First-principles data

CoNiCuAl₂ in P3m1, strained +4.5% in shear between [0001] and [11̄00]; PET-OMat-S (machine-learned potential); energy difference ΔE with respect to the unstrained lattice 3.749 meV/atom; σ_shear 2.025 GPa
TiAg₃ in P6₃/mmc, (0001) in-plane biaxial strain of -2%; HSE03 (remark: doubtful); energy difference ΔE with respect to the unstrained lattice 8.854 meV/atom; average in-plane stress (tensile positive) -4.237 GPa
chalcopyrite cadmium germanium arsenide in I4̄2d, -1.5% strain applied along the [110] axis; AM05; energy difference ΔE with respect to the unstrained lattice 1.485 meV/atom; uniaxial stress σ (positive in tension) -1.200 GPa
Al2PAs in P-4m2, -3% biaxial strain in the (110) plane; GFN1-xTB (tight binding); energy difference ΔE with respect to the unstrained lattice 11.92 meV/atom; average in-plane stress (tensile positive) -3.096 GPa
B19 MoRh in Pmma, +1.2% uniaxial strain along [010]; PET-OMAD-S (machine-learned potential); energy difference ΔE with respect to the unstrained lattice 2.186 meV/atom; uniaxial stress σ (positive in tension) 4.096 GPa
Ti₂NiAu in P4mm, (100) in-plane biaxial strain of -2.4%; MACE-MPA-0 (machine-learned potential); energy difference ΔE with respect to the unstrained lattice 8.972 meV/atom; average in-plane stress (tensile positive) -3.853 GPa
Ga₂AlN₂P in Imm2, +2.4% biaxial (001) strain at constant perpendicular cell length; PET-MAD-S 1.6 (machine-learned potential); energy difference ΔE with respect to the unstrained lattice 14.40 meV/atom; average in-plane stress (tensile positive) 6.624 GPa
HfTi₂S₆ in P3̄1m, (0001) in-plane biaxial strain of -1%; PET-MAD-S 1.6+D3(BJ) (machine-learned potential); energy difference ΔE with respect to the unstrained lattice 2.137 meV/atom; average in-plane stress (tensile positive) -1.728 GPa
1T-hafnium disulfide, (0001) in-plane biaxial strain of +0.5%; rev-vdW-DF2; energy difference ΔE with respect to the unstrained lattice 0.471 meV/atom; average in-plane stress (tensile positive) 0.810 GPa
full-Heusler NbFe2Al in Fm-3m, +2% biaxial strain in the (110) plane, other dimensions held; vdW-DF; energy difference ΔE with respect to the unstrained lattice 14.04 meV/atom; average in-plane stress (tensile positive) 8.137 GPa
shirokshinite (KNaMg₂Si₄O₁₀F₂), -4.5% strain applied along the [100] axis; PBEsol; energy difference ΔE with respect to the unstrained lattice 15.25 meV/atom; uniaxial stress σ (positive in tension) -8.601 GPa
MgCd₂O₃ in P3̄m1, (0001) in-plane biaxial strain of -0.75%; r2SCAN; energy difference ΔE with respect to the unstrained lattice 1.201 meV/atom; average in-plane stress (tensile positive) -1.962 GPa